Simulation summary

Q: What does GGA-PBE give for a (100) slab of stishovite (silica) (space group #136) (8.5 Å film)?
A: The ionization potential (IP) is 8.64 eV.
Experiment gives SiO2 (amorphous) an ionisation energy of 9.4 eV.

Task: estimate the r²SCAN result for a neutral missing oxygen atom (site 4 of 8) in SnGeSi6O16 (space group #5) (24-atom cell, from the pure elements).
Answer: formation energy 3.67 eV

Task: estimate the GGA-PBE result for a neutral niobium-on-copper antisite defect in sulvanite copper niobium sulfide (32-atom cell).
Answer: total magnetic moment per cell 1.979 μ_B and maximum local spin moment 0.731 μ_B

Q: What does GGA-PBE give for a (11-20) slab of Ti3NbAl2C2 (space group #156) (4.6 Å film)?
A: The work function φ is 3.74 eV.

Task: estimate the SevenNet-l3i5 (machine-learned potential) result for CdHgS2 (space group #156).
Answer: atomic volume 26.7 Å³/atom

Q: What does SevenNet-0+D3(BJ) (machine-learned potential) give for CdHg5SeS5 (space group #6)?
A: The formation energy is -0.27 eV/atom.

Q: What does PET-OMat-S (machine-learned potential) give for a (11-20) slab of CoNi (space group #187) (8.6 Å film)?
A: The surface energy per unit area is 2.51 J/m2.

Q: What does PBEsol+D3(BJ) give for GaAl3As4 (space group #12) (under -1.2% of biaxial strain in the (11-20) plane)?
A: The density of states within about 0.4 eV of the Fermi energy is 0.284 states/eV per atom.

Q: What does GGA-PBEsol give for a (10-11) slab of 3R-calcium disilicide (9.7 Å film)?
A: The surface energy per unit area is 1.04 J/m2.

Q: What does r²SCAN+D3(BJ) give for a 2D sheet of 2H-gallium(II) sulfide (4 layers)?
A: The cleavage energy is 0.28 J/m2.

Q: What does HSE give for a (001) slab of SnGeO4 (space group #113) (12.2 Å film)?
A: The calculated energy gap is 1.70 eV.

Task: estimate the MACE-MPA-0 (machine-learned potential) result for In2Al5 (space group #166).
Answer: bulk elastic modulus 53 GPa